The (010) facet of monoclinic Sr2N2Cl (C2/c) (8.1 Å thin film) was studied in LDA (remark: doubtful: it includes the strain energy of another functional's geometry), where its surface energy equals 0.91 J/m2.